{"formula": "Ag₂Te₂Se", "sg": "No. 12", "xc": "LDA", "electronic DOS in a window of about ±0.2 eV centered on the Fermi energy [states/eV per atom]": 0.549}